DFT results

Q: What does DFT-r2SCAN give for an In atom (with a share of the trapped electrons; neighbours O at 2.07, 2.11, 2.26 and 2.33 Å; nearest metal In at 3.05 Å; 2.78 Å from the defect) at interstitial H (charge -1; as a hydroxyl; nearest metals Zn at 2.4 Å, Zn at 2.5 Å, In at 2.6 Å, In at 2.6 Å and In at 2.8 Å) in a-In-Zn-O (cation ratio In:Zn = 1:2) (remark: such values missed their lab check, which had only other elements; a learned potential made the glass; it may ionize in a larger cell; metals trap two of the electrons, and in HSE06 such forms are almost never as stable as charge +1; includes a lasting rearrangement of the glass; the sign means little, as η is near 1)?
A: The ¹¹⁵In NMR quadrupolar coupling parameter C_Q is -224 MHz and the quadrupolar asymmetry parameter ηQ is 0.95.

Task: estimate the DFT-r2SCAN result for the polar Pca2₁ phase of ZrO2 with 6.25 cat.% La and compensating vacancies on 1.56% of O sites (film orientation (001), biaxial strain -3%, alloy model: one Zr30La2O63 SQS, domain state: single, tensor axes: 1 = long axis, 3 = P direction from the fluorite reference) (remark: not checked against measurements).
Answer: elastic modulus C11 402 GPa, elastic modulus C22 347 GPa, elastic modulus C33 382 GPa, elastic modulus C23 151 GPa, elastic modulus C13 141 GPa and elastic modulus C12 182 GPa

Task: estimate the binary-encounter-Bethe (BEB) theory on Hartree-Fock orbitals with an ωB97M-V threshold result for gaseous SiHBr2 (name: dibromosilyl radical) (remark: not checked against measurements).
Answer: total electron-impact ionization cross section at 10 eV 0.194 Å², total electron-impact ionization cross section at 12 eV 0.560 Å², total electron-impact ionization cross section at 15 eV 2.31 Å², total electron-impact ionization cross section at 20 eV 5.30 Å², total electron-impact ionization cross section at 30 eV 8.86 Å² and total electron-impact ionization cross section at 50 eV 11.2 Å²

Q: What does transition-state theory on HSE06-D3(BJ)//r2SCAN+rVV10 give for H2 adsorbed on a full inhibitor layer of aniline (bound by aniline + OH* → C6H6N* + H2O; 3.6 per nm²) on OH-covered wurtzite CoO(0001) (5.7 bridging OH/nm²) as a model for the native oxide on Co (in-plane cell area 1.40 nm², pressure of the gas 10 Pa) (remark: r2SCAN+rVV10 missed its lab check on layers' densities and losses; includes a rearrangement of the surface; the reference surface relaxed to a lower form)?
A: The base-10 logarithm of the equilibrium fractional coverage of the intact adsorbate at 250 °C, without reactions is -8.1.

Q: What does DFT-r2SCAN give for BaPdSb2 in Cmcm (r2SCAN structure, axes a < c < b) (remark: without dispersion, so weakly bound layers or chains may lie too far apart)?
A: The ballistic-limit conductance per cross-sectional area, current crossing the (111) plane is 0.313 ×10¹⁵ S/m².

Task: estimate the HSE06 ΔSCF on r2SCAN geometries result for a Na dopant on a Cu site in Cu2O in Pn-3m (charge 0, atom: O with 3 Cu at 1.81 Å and 1 Na at 2.10 Å, 2.1 Å from the defect) (remark: such values missed their lab check).
Answer: O 1s core-level binding energy shift from the defect-free crystal -0.85 eV

Q: What does rev-vdW-DF2//r2SCAN+rVV10 give for the reaction Si2H6(g) → Si2H5* + H* (dissociative adsorption) at two bonded surface atoms (bare Si and bare Si) on otherwise H-covered Si(110) (1.25 nm² cell) (remark: not checked against measurements)?
A: The E_ads before reaction (negative = bound) is -0.48 eV and the E(product) − E(separated reactants) is -2.21 eV.

Task: estimate the transition-state theory on HSE06-D3(BJ)//r2SCAN+rVV10 result for the reaction MoO2Br2 → MoO2Br2* (in which the surface's N-H bond parts) on AlN(0001), with NH2 on three in four of the top Al atoms and NH3 on the rest (1.00 nm² cell, gas at 10 Pa) (remark: r2SCAN+rVV10 missed its lab check on sticking probabilities; includes a surface proton's move; the polar slab has an unscreened field; the product can fall back, so it assumes a further step that takes 1 s; with estimated vibrations).
Answer: common logarithm of the net per-site reaction rate in s⁻¹ at 150 °C, competition from other reactions ignored -2.2, common logarithm of the net per-site reaction rate in s⁻¹ at 250 °C, competition from other reactions ignored -4.5, common logarithm of the net per-site reaction rate in s⁻¹ at 350 °C, competition from other reactions ignored -6.1 and common logarithm of the net per-site reaction rate in s⁻¹ at 450 °C, competition from other reactions ignored -7.3